Simulation summary

W (110), bare, reaction MoO2(acac)2 → C10H13MoO6* + H* (by C-H scission; MoO2(acac)2 = bis(acetylacetonato)dioxomolybdenum), 1.48 nm² cell
functional: RPBE//r2SCAN+rVV10
remark: not checked against measurements; other bonds change too
final-state energy with products adsorbed, relative to reactants at infinite separation: -2.96 eV

HfO2:Ca (Pca2₁, 3.12% cation-site substitution, 1.56% of O sites vacant for charge balance), (001) film at +1% biaxial strain, one quasi-random Hf31CaO63 cell
functional: r2SCAN
remark: not checked against measurements
ε_r^S (static, mean): 22.7
through-thickness static dielectric constant at fixed strain: 23.5
mean optical dielectric constant: 4.64
static dielectric constant for E ∥ a (long axis), clamped cell: 19.9
κ along b (static, fixed strain): 24.7
low-frequency dielectric constant along [001], the polar axis, at constant strain: 23.5

normal O site near the interface of an amorphous Al2O3 film on amorphous InGaZnO4, 2.5 Å into the amorphous InGaZnO4 from interface 2, total charge +1, reaction: O-H → H on another O, sought towards the channel's middle
functional: r2SCAN
remark: one path at one site in one model; not checked against measurements
forward barrier height: 0.12 eV
activation energy of the reverse reaction: 0.57 eV
total-energy change from initial to final state: -0.45 eV

2H-WS2 (space group P63/mmc, No. 194), carbon incorporated on the sulfur sublattice complexed with carbon incorporated on the sulfur sublattice, 2H polytype, at the measured lattice, charge -2, atom: C with 1 C at 1.74 Å and 3 W at 2.03 Å, part of the defect
functional: r2SCAN
ground-state q_Bader(C): -0.94 e

Ge(100)-(2×1), with one H on each dimer atom, reaction Ge-H* + Hf(NMe2)4 → Ge-Hf(NMe2)3* + HNMe2 (ligand exchange on a hydrogen-ended surface), 1.28 nm² cell
functional: transition-state theory on HSE06-D3(BJ)//r2SCAN+rVV10
remark: not checked against measurements
log10 of the rate coefficient in s⁻¹ for crossing the barrier out of the adsorbed state at 100 °C: 8.7
log10 of the rate coefficient in s⁻¹ for crossing the barrier out of the adsorbed state at 200 °C: 9.6
log10 of the rate coefficient in s⁻¹ for crossing the barrier out of the adsorbed state at 300 °C: 10.1
log10 of the rate coefficient in s⁻¹ for crossing the barrier out of the adsorbed state at 400 °C: 10.5

Si28B24N54C8H10 model of amorphous SiBCN with 8 at.% hydrogen, reaction B-N + NH3 → B-NH2 + H-N of one molecule with one B-N bond, at one 1.58 Å bond picked as typical, with the attacked B bonded to 3 N, and the leaving N to 3 B and 1 Si at angles of 103°, 106° and 136° to the bond
functional: PBE0-D3(BJ) on r2SCAN+rVV10 geometries
remark: not checked against measurements; the glass is a bond-switching model; other bonds change too; this glass's gap and easiest reactions may be those of defects
relative energy ΔE of the reactant complex (free gas + empty glass = 0): -0.55 eV

product complex of the vapor-phase ligand redistribution TiBr4 + Al(C2H5)3 → Ti(C2H5)Br3 + Al(C2H5)2Br, singlet
functional: r2SCAN-D4//ωB97X-D3(BJ)
remark: not checked against measurements
relative enthalpy ΔH at 298 K (isolated reactants taken as zero): -74.2 kJ/mol

an isolated pair of neutral V and Zr atoms, lowest electronic state found, relative to the separate atoms
functional: scalar-relativistic Hartree-Fock
remark: not checked against measurements
interaction energy ΔE_int at 1.2 Å: 46.87 eV
interaction energy ΔE_int at 1.3 Å: 30.28 eV
interaction energy ΔE_int at 1.4 Å: 19.66 eV
interaction energy ΔE_int at 1.5 Å: 13.15 eV
interaction energy ΔE_int at 1.6 Å: 9.082 eV
interaction energy ΔE_int at 1.8 Å: 4.653 eV

InGaZnO4 (amorphous), Zn atom (bonded to 4 O; to 5 O without the defect; 3.50 Å from the defect) at an O vacancy holding one H (charge -1; as H on metal; the missing O was bonded to 1 In, 2 Ga and 1 Zn; nearest metals Zn at 1.8 Å, Ga at 2.2 Å, Ga at 2.4 Å, In at 2.5 Å and Ga at 2.9 Å)
functional: HSE06 on r2SCAN geometries
remark: such values missed their lab check; a learned potential made the glass; it may ionize in a larger cell; metals trap two of the electrons, and in HSE06 such forms are almost never as stable as charge +1; includes a lasting rearrangement of the glass
electric quadrupole interaction constant C_Q(⁶⁷Zn): 23.5 MHz

SiO2 on Si(001) (model 2), Si dangling bond (backed by three Si, a centre of the Pb family) near the interface, 1.2 Å into the Si from interface 2, total charge 0, reaction: Si-H + H′2 → Si-H′ + HH′
functional: HSE06
remark: one path at one site in one model; the reactants have a lower arrangement; this method missed its lab check
initial-state energy relative to the isolated neutral passivated site and gas-phase H2: 0.47 eV

the gas-phase dissociative electron attachment e⁻ + GeMe3(NHtBu) → GeMe3⁻ + NHtBu
functional: B2GP-PLYP-D3(BJ)//ωB97X-D3(BJ)
remark: not checked against measurements
thermochemical threshold at 0 K: 2.40 eV

amorphous SiO2, one CO molecule, at one cell's bottleneck, in a ring of 7 Si and 7 O atoms, centred 2.09 Å from the nearest atom of the undisturbed glass, closest contact C to O 2.57 Å, at the transition state
functional: r2SCAN+rVV10
remark: a learned potential made the glass
molecular Bader charge: -0.02 e
molecular bond length: 1.140 Å
largest single-atom displacement of the glass network: 0.58 Å
glass deformation energy E_def: 0.36 eV